Simulation summary

formula & symmetry & case & theory & remark & result \\
\hline
a single Si adatom on bare GaAs(110) & - & - & HSE06+D3(BJ)//r2SCAN+rVV10 & not checked against measurements; the adatom is metastable, as it's lower once it enters or rearranges the surface & adsorption energy from the free atom (negative if bound) -2.928 eV \\
the reaction AlCl* + H* → Al* + HCl* on Al/Ru-terminated RuAl(110) & - & - & RPBE//rev-vdW-DF2 & the path's real top is probably higher; only an estimate, as no saddle converged; the top lies below the separated reactants or products & activation barrier from the separately adsorbed reactants 2.18 eV \\
gas-phase ligand-exchange reaction MoOCl3 + SiH2Cl2 → MoH(O)Cl2 + SiHCl3 & - & - & ωB97M-V//ωB97X-D3(BJ) & not checked against measurements & activation enthalpy at 298 K (from separated reactants, doublet path) 46.1 kJ/mol \\
InAlP2 in the P-4m2 structure with 6.25% substitution of In by Be (6.8×10²⁰ cm⁻³) & - & neutral dopants arranged periodically in an ordered alloy, fixed undoped r2SCAN cell, without spin-orbit interaction & LAK on r2SCAN geometries & not checked against measurements & Fermi level below the valence band edge 0.188 eV; Fermi level below the conduction band edge 2.523 eV \\
4H-SiC & - & Ga–B complex (Ga_Si–B_Si), ground-state configuration in each charge state & HSE06 & the pair may not be bound; not checked against measurements & transition level above valence band (-1/-2) 1.06 eV; pressure coefficient of the transition level's height above the valence band (-1/-2) 3 meV/GPa; pressure coefficient of the transition level's depth below the conduction band (-1/-2) 0 meV/GPa \\
rearranged, initially bare monoclinic ZrO2(001) surface at an adsorbed HF coverage of 8.4 nm⁻² & - & simulation cell with a 1.07 nm² cross-section parallel to the surface & r2SCAN+rVV10 & a rebuilt layer, which a real surface needn't reach; from a provisional projection & mean ICOHP of the intact back bonds to Zr before the modification (surface O bonded to 1 H of the added atoms) -6.65 eV; mean ICOHP of the intact back bonds to Zr after the modification (surface O bonded to 1 H of the added atoms) -4.42 eV \\
Si-I & - & C–Pt complex (C_i–Pt_Si), M_tot = 1 μ_B at q = +1, M_tot = 0 μ_B at q = 0, metastable state at q = 0 & HISS & the same atoms are lower as another defect; a lower electronic state was found; from an extrapolated curve; such barriers missed their lab check, and real ones can be far lower & classical capture barrier from the configuration-coordinate curves (electron capture at charge +1) 1.17 eV \\
InGaZnO4 (amorphous, low density, 5.24 g/cm³) & - & O atom (of a hydroxyl; neighbours Ga at 1.94 Å (which has 5 O), In at 2.31 Å (6 O); H at 0.968 Å; 0.97 Å from the defect) at interstitial H (charge +1; as a hydroxyl; nearest metals Ga at 2.4 Å, Ga at 2.6 Å, In at 2.8 Å, In at 3.1 Å and Zn at 3.3 Å), broadening of 1 eV, energy axis shifted so the ZnO peak matches experiment & r2SCAN with half a core hole & such values missed their lab check; a learned potential made the glass; includes a lasting rearrangement of the glass & onset of the O K-edge absorption (where the cross-section reaches 0.25 Mb) 533.98 eV; centroid of the O K-edge absorption (over 528 to 548 eV) 540.04 eV; peak energy of the O K-edge absorption (1st of 4 peaks) 535.5 eV; peak energy of the O K-edge absorption (2nd of 4 peaks) 537.8 eV; peak energy of the O K-edge absorption (3rd of 4 peaks) 541.4 eV; peak energy of the O K-edge absorption (4th of 4 peaks) 545.3 eV \\
rhombohedral LaAlO3 & R-3c & Mn dopant on an Al site, ground-state configuration in each charge state & HSE06 & rough, as the host's stress is far from linear; not checked against measurements & relaxation volume (charge -1, Fermi level at the valence band top) 13.6 Å³; relaxation volume (charge -1, Fermi level at the conduction band bottom) 15.1 Å³ \\
a-In–Ga–Zn–O with cation ratio In:Ga:Zn = 5:1:6 & - & hydroxyl's O at interstitial H (charge -1; with two electrons trapped on metals) & HSE06 ΔSCF on r2SCAN geometries & a learned potential made the glass; without the cell's charged background, about 0.2 eV higher per unit of positive charge; most sites may ionize in a larger cell; some sites aren't minima in HSE06; most sites include a lasting rearrangement of the glass; most sites are probably less stable than at charge +1 & core-level O 1s binding-energy shift (relative to its element's mean in the defect-free film, mean over 31 sites) 1.07 eV; core-level O 1s binding-energy shift (relative to its element's mean in the defect-free film, lowest of 31 sites) -0.04 eV; core-level O 1s binding-energy shift (relative to its element's mean in the defect-free film, highest of 31 sites) 2.45 eV; core-level O 1s binding-energy shift (relative to its element's mean in the defect-free film, mean over the 6 sites where it's bonded to 2 In and 1 Zn) 1.25 eV; core-level O 1s binding-energy shift (relative to its element's mean in the defect-free film, mean over the 4 sites where it's bonded to 1 In, 1 Ga and 1 Zn) 1.44 eV; core-level O 1s binding-energy shift (relative to its element's mean in the defect-free film, mean over the 8 sites where it's bonded to 1 In and 1 Zn) 0.58 eV \\
bare Mo(110) surface & - & band of the bend of SiH bonded to four Mo (the higher in wavenumber of 2 such; one mode per cell) at the reacting site after the step SiH3* → SiH2* + H* (earlier: SiH4 dissociates at its bond to H), cell covering 1.1 square nanometres & rev-vdW-DF2 & not checked against measurements; the product may have lower forms & infrared intensity (per cell, field normal to the surface) 2.4 km/mol \\
CH3 adsorbed on (111)-oriented, Al/Sc-terminated Al3Sc after prior adsorption of 8.6 Cl atoms per nm² & - & 1.16 nm² of surface per periodic cell & r2SCAN+rVV10//rev-vdW-DF2 & the same calculation in rev-vdW-DF2 missed its lab check on clean surfaces & adsorption energy (negative if bound) -1.92 eV; change in adsorption energy from the clean surface (positive if weaker) 0.14 eV \\
clean InAs(001)-β2(2×4) & - & reaction Ga(CH3)3(g) → Ga(CH3)2* + CH3* (dissociative adsorption) at the two atoms of one dimer (bare As and bare As), the dimer is a top one, 2.96 nm² cell & r2SCAN+rVV10 & - & Ga-As distance at the transition state (a bond that the reaction forms) 4.31 Å; C-As distance at the transition state (a bond that the reaction forms) 2.27 Å; Ga-C distance at the transition state (a bond that the reaction breaks) 2.45 Å; lower bound on the transition state's imaginary frequency 141 cm-1 \\
single-layer CuYP2Se6 with the CuInP2S6 structure & - & uniform P reversal, clamped lattice, saddle-point structure & r2SCAN+rVV10 & not checked against measurements & shortest Y-Se distance (Y with 6 neighbors) 2.84 Å; longest Y-Se distance (Y with 6 neighbors) 2.93 Å; shortest Cu-Se distance (Cu with 6 neighbors) 2.43 Å; longest Cu-Se distance (Cu with 6 neighbors) 3.35 Å \\
interphase-boundary diffusion of O along coincidence-matched Ir(111)/N-terminated WC-prototype TaN(0001) & - & near-coincidence 16:13 cell, rotated through 13.9°, TaN layer under 2.7% and 2.7% in-plane strain & PBEsol & the same calculation in r2SCAN missed its lab check; an idealized interface; metastable, as the host can rebuild around the defect; some host atoms leave their sites in the lowest form & segregation energy from its most stable site in bulk Ir (negative if bound) -2.47 eV \\
theta-Al2O3 & - & vacancy–Hf complex (V_O–Hf_Al), ground-state configuration in each charge state & r2SCAN & not checked against measurements & lowest principal value of the elastic dipole (positive if it expands the crystal) (charge +1, Fermi level at the valence band top) 7.6 eV; middle principal value of the elastic dipole (positive if it expands the crystal) (charge +1, Fermi level at the valence band top) 9.5 eV; highest principal value of the elastic dipole (positive if it expands the crystal) (charge +1, Fermi level at the valence band top) 10.1 eV \\
the reaction Ni(CH2CHCH2)2* → Ni(CH2CHCH2)(CH2CCH2)* + H* on Si-terminated NiSi2(111) precovered with 15.6 Ni per nm² & - & 1.15 nm² cell & RPBE//rev-vdW-DF2 & - & energy of the transition state relative to the gas-phase reactant 0.33 eV \\
aqueous oxidation of the Ge-Ge bond of Ge(OGeH3)(GeH3)2-GeH3 (a cluster model of germanium under its native oxide) by peracetic acid & - & 3 extra explicit H2O, [etchant] = 1 M, multistep oxidation pathway & ωB97M-V/SMD//B3LYP-D4 & this method missed its lab check & Gibbs energy of the reactant complex relative to the separated reactants (25 °C) 16.9 kJ/mol; Gibbs energy of the first transition state relative to the separated reactants (Ge-O forms, 25 °C) 78.8 kJ/mol; Gibbs energy of the intermediate relative to the separated reactants (adduct, 25 °C) 20.3 kJ/mol; Gibbs energy of the product complex relative to the separated reactants (25 °C) -359.6 kJ/mol \\
OSG (SiCOH) with one methyl group per three Si atoms (modeled as Si30C10O55H30) & - & reaction Si-O + HBr → Si-Br + H-O of one molecule with one Si-O bond, initial adsorbate-free structure, one representative bond, r = 1.61 Å, attacked atom Si (neighbors O ×4), leaving atom O (neighbors Si ×2, bond angle 138°) & r2SCAN+rVV10 & the glass is a bond-switching model & Bader charge of the attacked Si 3.26 e; Bader charge of the leaving O -1.64 e \\
Rh interstitial in a-MgSiO3 & - & defect charge +2, E_F at mid-gap, mean over cells (lowest-energy site in each) & HSE06 on r2SCAN geometries & not checked against measurements; a learned potential made the glass; the glass settled further in some cells & solution energy (against a free Rh atom) -1.58 eV \\
Ir & Fm-3m & C adatom on the (111) surface, fcc-site C* at the step with 2 Ir(terrace) and 1 Ir(step foot) as bonded neighbors, 1 C* per 8.1 Å of close-packed B step (triangular microfacet), unreconstructed vicinal (332), 12.5 Å terraces & PBEsol & - & height above the unrelaxed step edge -0.99 Å; offset from the unrelaxed step edge towards the lower terrace 2.43 Å; shortest C-Ir distance 1.96 Å \\
wurtzite AlN & P63mc & C on N's site, charge +5, C relaxed off the site, like an interstitial beside a vacancy & PBEsol & - & distance from C to N (the nearest N among the neighbors of C and of its starting site) 1.21 Å; stretching force constant between C and N (the nearest N among the neighbors of C and of its starting site) 76.1 eV/Å²; distance from C to Al (the nearest Al among the neighbors of C and of its starting site) 2.00 Å; stretching force constant between C and Al (the nearest Al among the neighbors of C and of its starting site) 8.3 eV/Å²; distance from C to Al (the 2nd nearest Al among the neighbors of C and of its starting site) 2.40 Å; stretching force constant between C and Al (the 2nd nearest Al among the neighbors of C and of its starting site) 3.7 eV/Å² \\
atomic I adsorbed on Si-terminated CoSi2(111) precovered with 3.4 acac per nm² & - & 1.49 nm² cell, acac: acetylacetonate & rev-vdW-DF2 & the surface itself rearranges; the layer has a lower arrangement that the search missed & net Bader charge on the adsorbate -0.49 e; work function change on adsorption -0.13 eV; highest harmonic wavenumber of the adsorbate 87 cm-1 \\
wurtzite-type Zn0.67Mg0.33O with beryllium substituted on 4.17% of the cation sites & - & cell and ions relaxed to zero stress, single Zn30Mg16Be2O48 SQS cell & r2SCAN+rVV10 & - & density 4.732 g/cm³; effective polar phonon frequency (perpendicular to c) 450 cm-1; effective polar phonon frequency (along c) 417 cm-1 \\
hydrogenated amorphous silicon carbide (a-SiC:H, 42 at.% H, Si40C44H60 cell) & - & reaction Si-CH3 + HBr → Si-Br + CH4 of one molecule with one Si-CH3 bond, one 1.87 Å Si–C bond chosen for a low transition state, attacked Si bonded to 1 H and 3 C, leaving C bonded to 3 H and 1 Si at 107°, 112° and 114° to the bond & r2SCAN+rVV10 & not checked against measurements; the glass is a bond-switching model & energy of the molecule beside the bond before it reacts (relative to the free gas and the empty glass) 0.06 eV \\
interstitial C at the Σ5 (310)[001] symmetric tilt grain boundary in θ-CuAl2 & - & with 2.2 solute atoms per square nanometre & r2SCAN & may include another fault beside the boundary & shortest C-Al distance 1.98 Å; Bader charge of the C solute -3.12 e; expansion normal to the boundary, relative to the clean one 0.13 Å \\
gas-phase conversion of MoOCl3I to MoOCl2I2 via protonolysis by HI with release of HCl & - & - & PW6B95-D3(BJ)//ωB97X-D3(BJ) & the same calculation in ωB97M-V missed its lab check on transition metals' reaction enthalpies & reaction enthalpy at 298 K -4.9 kJ/mol \\
Nb4N3 & I4/mmm & B bound to the N vacancy, energetically most favorable N site, B adjacent to 6 Nb & r2SCAN & - & vibrational energy ħω of B in the fixed host (lowest of three modes) 81 meV; vibrational energy ħω of B in the fixed host (middle of three modes) 81 meV; vibrational energy ħω of B in the fixed host (highest of three modes) 91 meV \\
luzonite Ga3AlAs4 & P-43m & Rh on Al's site, an ordered alloy & r2SCAN & the spin is unsure; a lower state may be missing & unpaired electrons (charge +1) 1; local moment on the Rh atom (charge +1, in its PAW sphere) 0.39 μB \\
hydroxylated α-cristobalite SiO2(101) (single silanols, 4.9 OH/nm²) & - & band of the skeletal bend at CH bonded to two C and Ru (mixed with the antisymmetric Ru-C stretch of CH bonded to two C and Ru; the higher in wavenumber of 2 such; one mode per cell) at the reacting site after the step Ru(chd)(CO)3 → Ru(chd)(CO)2* + CO (chd = 1,3-cyclohexadiene), cell covering 1.6 square nanometres & PBEsol & such values missed their lab check in r2SCAN+rVV10; the product may have lower forms & harmonic wavenumber 621 cm-1 \\
a 2-atom Zn cluster on monolayer 1T-PtSe2 & - & unreacted with the surface & r2SCAN+rVV10 & this method missed its lab check & energy of the heaped or upright form less the flat-lying form 0.32 eV \\
gas-phase conversion of Nb(CH3)3Cl2 to Nb(CH3O)(CH3)2Cl2 via protonolysis by CH3OH with release of CH4 & - & - & CCSD(T)//ωB97X-D3(BJ) & the same calculation in ωB97M-V missed its lab check on transition metals' reaction enthalpies & reaction enthalpy at 298 K -175.6 kJ/mol \\